* Mg2Cd3S3Se2 (R3m), +1.5% biaxial strain in the (0001) plane: r2SCAN lowest Γ-point phonon frequency excluding acoustic modes (imaginary reported as negative) 28.13 cm⁻¹
* BrH4ILiNaO2 (Pm), at 4 GPa: r2SCAN+D3(BJ) lowest Γ-point phonon frequency excluding acoustic modes (imaginary reported as negative) 79.45 cm⁻¹, average high-frequency dielectric constant 3.006, static refractive index n(0) averaged over directions 1.734
* Hf2ZrS4Te2 (P3m1): r2SCAN+rVV10 lowest Γ-point phonon frequency excluding acoustic modes (imaginary reported as negative) 18.27 cm⁻¹
* PdAl2 (Fm-3m), +1.2% biaxial strain in the (001) plane: PET-MAD-S 1.6 (machine-learned potential) lowest Γ-point phonon frequency excluding acoustic modes (imaginary reported as negative) 223.8 cm⁻¹
* Hf4CN3 (P-3m1): PET-OMat-S (machine-learned potential) lowest Γ-point phonon frequency excluding acoustic modes (imaginary reported as negative) 77.55 cm⁻¹
* Al2Cd3Te6 (R3): MACE-MPA-0 (machine-learned potential) lowest Γ-point phonon frequency excluding acoustic modes (imaginary reported as negative) 34.83 cm⁻¹
* AgCa2Mg (Amm2): HSE06 lowest Γ-point phonon frequency excluding acoustic modes (imaginary reported as negative) 83.62 cm⁻¹
* SrY2F8 (C2/m), -1.5% uniaxial strain along [001]: r2SCAN lowest Γ-point phonon frequency excluding acoustic modes (imaginary reported as negative) 33.46 cm⁻¹, average high-frequency dielectric constant 2.419, static refractive index n(0) averaged over directions 1.555
* La4SnGe3 (Cm), -2% biaxial strain in the (010) plane: PBEsol lowest Γ-point phonon frequency excluding acoustic modes (imaginary reported as negative) 62.26 cm⁻¹
* Mn2Al2Ge (P-3m1): r2SCAN lowest Γ-point phonon frequency excluding acoustic modes (imaginary reported as negative) 73.90 cm⁻¹
* Br4Cs3Fr (Cmmm): r2SCAN lowest Γ-point phonon frequency excluding acoustic modes (imaginary reported as negative) 21.61 cm⁻¹
* BrMgSbSe2 (C2/m): PET-OMat-S (machine-learned potential) lowest Γ-point phonon frequency excluding acoustic modes (imaginary reported as negative) 41.70 cm⁻¹